DFT results

r2SCAN with HSE06 band edges gives F incorporated on the Se sublattice (FSe) in monoclinic Cu$_2$In$_2$SeS$_3$ (C2, #5) (remark: further charges may be stable) a transition level above valence band (+1/-1) of 1.03 eV and a transition level below conduction band (+1/-1) of 0.05 eV.